Computed values

transition-state theory on RPBE//r²SCAN+rVV10 predicts that the reaction Zr-O-H* + ZrCl4 → Zr-O-ZrCl3* + HCl (next cycle's ligand exchange; following O-H* + ZrCl4 → O-ZrCl3* + HCl and then O-ZrCl3* + H2O → O-ZrCl2(OH)* + HCl and then O-ZrCl2(OH)* + H2O → O-ZrCl(OH)2* + HCl and then O-ZrCl(OH)2* + H2O → O-Zr(OH)3* + HCl; the grafted Zr is bonded to one O and one OH of the surface) on α-cristobalite SiO2(101) with 4.9 single silanols per nm² (1.63 nm² cell) (remark: r2SCAN+rVV10 missed its lab check on barriers; a lower path may exist) has a log10 k for the surface reaction of the adsorbed reactant (k in s⁻¹, 100 °C) of 3.5, a log10 k for the surface reaction of the adsorbed reactant (k in s⁻¹, 200 °C) of 5.4, a log10 k for the surface reaction of the adsorbed reactant (k in s⁻¹, 300 °C) of 6.7 and a log10 k for the surface reaction of the adsorbed reactant (k in s⁻¹, 400 °C) of 7.6.
hybrid DFT (HSE06) gives the point defect C_Mg in ordered Mg0.75Cd0.25Te (P-43m, no. 215) (an ordered alloy) a nearest-neighbour C–Te distance, charge state +2 of 2.25 Å, a C off-site displacement, q = +2 of 0.06 Å, a nearest-neighbour C–Te distance, charge state -1 of 2.15 Å, a C off-site displacement, q = -1 of 1.83 Å, a nearest-neighbour C–Mg distance, charge state -2 of 2.18 Å and a C off-site displacement, q = -2 of 2.13 Å.
r²SCAN+rVV10 predicts that the band of the bend of CH bonded to two C and Rh (mixed with the C-C stretch of CH bonded to two C and Rh; the 3rd highest in wavenumber of 6 such; 2 modes per cell) at the reacting site after the step RuCp2 → Ru(C5H5)* + C5H5* on pristine Rh(111) slab (1.0 nm² cell) (remark: the product may have lower forms) has a band composition (share of the assigned motion) of 71 %.
hybrid DFT (HSE06) predicts that a N_B-V_B pair in hexagonal boron nitride (at the measured lattice, charge 0, Cs symmetry, local vibrational mode: the only one, mainly a stretch of N-N) (remark: may lie within the host's longitudinal optical band) has a harmonic frequency ω of 1633 1/cm.
HSE06 on r²SCAN geometries gives an O atom (bonded to 3 In and 1 Zn; 2.77 Å from the defect) at interstitial H (charge -1; as H on metal; nearest metals Zn at 1.9 Å, In at 2.0 Å, Zn at 2.1 Å, Zn at 2.8 Å and In at 3.3 Å) in amorphous In-Zn oxide (In:Zn = 2:1) (remark: such values missed their lab check; a learned potential made the glass; usually not the lowest form at this charge) an oxygen-17 quadrupolar coupling C_Q of 2.51 MHz.
harmonic transition-state theory on optB88-vdW//rev-vdW-DF2 gives HCOOH* → CHOH* + O* on Ru(0001) precovered with 5.9 O/nm² (1.02 nm² cell) (remark: the same calculation in rev-vdW-DF2 missed its lab check on clean surfaces' barriers; the barrier may be too high, as the path starts above the reactants' lowest state; any barrier to entering the layer is left out) a log10(sr) at 300 °C, with sr the reactive sticking coefficient without blocking by the layer of -6.4.
RPBE//rev-vdW-DF2 gives the SiH3CH3* → SiH2CH3* + H* elementary reaction on Si-terminated MnP-type RhSi ((011) facet, axes b < a < c) with an F precoverage of 10.1 per nm² (1.58 nm² cell) (remark: the layer has a lower arrangement that the search missed; the surface itself rearranges; counts from the reactant's rearranged layer; may include a further rebuilding of the surface; the barrier may be too low, as DFT didn't follow the whole path; any barrier to entering the layer is left out) a transition-state level on the energy profile, with the gas-phase reactant as zero of 0.43 eV.
PBEsol on r²SCAN geometries predicts that Sb migration by the vacancy mechanism in TiSi2 (Cmcm) (on Si's site, paired with a vacancy of Si, axes a < c < b) (remark: the same calculation in r2SCAN missed its lab check) has an activation energy of diffusion at a fixed vacancy concentration of 0.30 eV.